DFT results

compound & case & method & remark & co-adsorption energy of both molecules before reaction (negative if bound) [eV] & overall reaction energy, separated reactants to separated products [eV] & energy change from the separated reactants to the products as adsorbed, desorption not included [eV] \\
\hline
amorphous SiO2 surface bearing 4.1 OH per square nanometre & etch step (*O)3Si(OH) + HF(g) + HF(g) → (*O)2SiF(OH) + *OH + HF(g) (HF breaking the Si-O back bond, with a second HF as the proton's relay), at a site where one Si atom starts bonded to O at 1.60, O at 1.63, O at 1.64, O at 1.64 Å, 1.45 nm² cell & ωB97M-V//r2SCAN+rVV10 with a CCSD(T) cluster correction & not checked against measurements; one patch of a glass that a learned potential made; one site of one small amorphous model; the surface is metastable, as it has a lower form & -0.87 & -0.97 & -1.19 \\